{"formula": "HfO2", "sg": "Pca21", "xc": "HSE06 hybrid DFT", "formation energy from the elements [eV per atom]": -3.61, "experiment": "HfO2 (monoclinic, P21/c): formation enthalpy = -1144.7 kJ/mol, or -3.9547 eV/atom (298 K)"}
{"formula": "BaNi2P2", "sg": "I4/mmm", "xc": "r2SCAN meta-GGA", "formation energy from the elements [eV per atom]": -0.88}
{"formula": "ZnGeP2S6", "sg": "R3, No. 146", "xc": "r2SCAN meta-GGA", "formation energy from the elements [eV per atom]": -0.38}
{"formula": "Hf3F11", "sg": "P1, No. 1", "xc": "r2SCAN meta-GGA", "formation energy from the elements [eV per atom]": -3.93}
{"formula": "Lu2CI2", "sg": "R-3m, No. 166", "xc": "r2SCAN+D4", "formation energy from the elements [eV per atom]": -1.17}
{"formula": "AgGaSeS", "sg": "Pmm2, No. 25", "xc": "HSE06 hybrid DFT", "formation energy from the elements [eV per atom]": -0.57}
{"formula": "La2Ge2Br", "sg": "R-3m, No. 166", "xc": "r2SCAN+rVV10", "formation energy from the elements [eV per atom]": -1.16}
{"formula": "CsNbO2F2", "sg": "P4/mmm, No. 123", "xc": "r2SCAN+rVV10", "formation energy from the elements [eV per atom]": -3.14}
{"formula": "KInIBr3", "sg": "Pm, No. 6", "xc": "r2SCAN+rVV10", "formation energy from the elements [eV per atom]": -1.24}
{"formula": "Pd3AuTl2Se", "sg": "R-3m, No. 166", "xc": "r2SCAN+rVV10", "formation energy from the elements [eV per atom]": -0.21}
{"formula": "BaCuSb", "sg": "P63/mmc", "xc": "r2SCAN+rVV10", "formation energy from the elements [eV per atom]": -0.84}
{"formula": "CsMgF3", "sg": "Pm-3m", "xc": "r2SCAN meta-GGA", "formation energy from the elements [eV per atom]": -3.46}
{"formula": "Mn3Pt", "sg": "I4/mmm, No. 139", "xc": "r2SCAN meta-GGA", "formation energy from the elements [eV per atom]": -0.48}
{"formula": "BaSn2S2", "sg": "P-3m1, No. 164", "xc": "r2SCAN meta-GGA", "formation energy from the elements [eV per atom]": -1.13}
{"formula": "InNbO3", "sg": "R3m, No. 160", "xc": "r2SCAN meta-GGA", "formation energy from the elements [eV per atom]": -2.17}
{"formula": "LaOS", "sg": "C2/m, No. 12", "xc": "r2SCAN meta-GGA", "formation energy from the elements [eV per atom]": -2.70}